Within GGA-PBE, Al is found to have a density of states within about 0.2 eV of the Fermi energy of 0.381 states/eV per atom and an average v_F of 15.05 10⁵ m/s.
tetragonal niobium tungsten oxide (NbWO5) (space group #107) (at 4.5 gigapascals) was studied in GGA-PBE, where its density of states within about 0.2 eV of the Fermi energy equals 0.267 states/eV per atom.
monoclinic Zr-Co-Cu compound Zr2CoCu (space group #6) ([001] axis strained uniaxially by +0.75%) was studied in GGA-PBE, where its density of states within about 0.2 eV of the Fermi energy equals 0.889 states/eV per atom and its average v_F equals 2.301 10⁵ m/s.
trigonal PtSTe (space group #156) was studied in vdW-DF-cx, where its density of states within about 0.2 eV of the Fermi energy equals 0.288 states/eV per atom and its average v_F equals 4.812 10⁵ m/s.
Within DFT-LDA, orthorhombic Ti-Al compound TiAl2 (space group #65) ([010] axis strained uniaxially by -1%) is found to have a density of states within about 0.2 eV of the Fermi energy of 0.433 states/eV per atom, an E_strained − E_unstrained of 1.006 meV/atom and a uniaxial stress σ (positive in tension) of -1.962 GPa.
Within GGA-PBE, TaNbP2 (space group P3m1) (remark: doubtful) is found to have a density of states within about 0.2 eV of the Fermi energy of 0.405 states/eV per atom.
Within GGA-PBEsol, tetragonal Ti-W-Al compound TiWAl6 (space group #123) is found to have a density of states within about 0.2 eV of the Fermi energy of 0.350 states/eV per atom.
Within r²SCAN, tetragonal strontium rhodium oxide (Sr2RhO4) (space group #139) is found to have a density of states within about 0.2 eV of the Fermi energy of 0.301 states/eV per atom, a spin polarization near the Fermi level of -85.76 % and a largest local magnetic moment (spin contribution) of 0.574 μ_B.
NiPd (space group P-6m2) was studied in GGA-PBE, where its density of states within about 0.2 eV of the Fermi energy equals 2.030 states/eV per atom, its average v_F equals 2.075 10⁵ m/s, its spin polarization near the Fermi level equals -82.60 % and its largest local magnetic moment (spin contribution) equals 0.864 μ_B.
rhombohedral Ni-Ag-Cu-Sn compound Ni4AgCuSn2 (space group #166) (under biaxial strain of +0.75% in the (10-10) plane) was studied in GGA-PBEsol, where its density of states within about 0.2 eV of the Fermi energy equals 0.583 states/eV per atom.
Within GGA-PBE, AuGaAl (space group F-43m) (+1.5% biaxial strain in the (001) plane) is found to have a density of states within about 0.2 eV of the Fermi energy of 0.295 states/eV per atom and an average v_F of 11.12 10⁵ m/s.
Within GGA-PBEsol, rhombohedral ordered In0.5Ga0.5 (space group #166) (remark: doubtful) is found to have a density of states within about 0.2 eV of the Fermi energy of 0.364 states/eV per atom.
Within r²SCAN, tetragonal CNNbTa (space group #123) (under biaxial strain of +2.4% in the (100) plane) is found to have a density of states within about 0.2 eV of the Fermi energy of 0.391 states/eV per atom, an average v_F of 8.557 10⁵ m/s, an E_strained − E_unstrained of 22.85 meV/atom and a ⟨σ_∥⟩ (tension positive) of 13.76 GPa.
Within DFT-LDA, delta-NNb is found to have a density of states within about 0.2 eV of the Fermi energy of 0.426 states/eV per atom and an average v_F of 9.103 10⁵ m/s.
Within revPBE, rocksalt CGe (space group #225) (remark: doubtful) is found to have a density of states within about 0.2 eV of the Fermi energy of 0.431 states/eV per atom.
orthorhombic Ni-Cu-Al compound NiCuAl2 (space group #44) was studied in MS2, where its density of states within about 0.2 eV of the Fermi energy equals 0.381 states/eV per atom and its average v_F equals 6.640 10⁵ m/s.
monoclinic hafnium zirconium titanium nitride (Hf2ZrTiN4) (space group #8) was studied in GGA-PBE, where its density of states within about 0.2 eV of the Fermi energy equals 0.366 states/eV per atom.
Within SCAN, trigonal MoS2Se2Ta (space group #156) (under biaxial strain of -4.5% in the (0001) plane) is found to have a density of states within about 0.2 eV of the Fermi energy of 0.457 states/eV per atom.
A 2D sheet of tungsten molybdenum tin telluride (WMo2SnTe8) was studied in DFT-LDA, where its density of states within about 0.2 eV of the Fermi energy equals 0.456 states/eV per atom.
BaMgGa4 (space group Pmmm) was studied in GGA-PBE, where its density of states within about 0.2 eV of the Fermi energy equals 0.457 states/eV per atom.
Within SCAN, rhombohedral Ti-Cd compound TiCd (space group #166) is found to have a density of states within about 0.2 eV of the Fermi energy of 0.799 states/eV per atom and an average v_F of 2.933 10⁵ m/s.
Within PW91, orthorhombic Au-Cu-In-Sn compound Au2Cu2In3Sn (space group #25) (under biaxial strain of +1% in the (001) plane) is found to have a density of states within about 0.2 eV of the Fermi energy of 0.342 states/eV per atom.
Within vdW-DF-cx, CoNiCuSn (space group P21/m) (+1.5% uniaxial strain along [001], other dimensions held) is found to have a density of states within about 0.2 eV of the Fermi energy of 1.019 states/eV per atom, a spin polarization near the Fermi level of -49.14 % and a largest local magnetic moment (spin contribution) of 1.190 μ_B.
Within GGA-PBEsol, Ga4Sb3P (space group P-43m) is found to have a density of states within about 0.2 eV of the Fermi energy of 0.020 states/eV per atom, a Voigt–Reuss–Hill shear modulus of 34.12 GPa, an aggregate Young's modulus Y (VRH) of 85.48 GPa, a C11 of 90.39 GPa, a C12 of 41.16 GPa and a C44 of 42.47 GPa.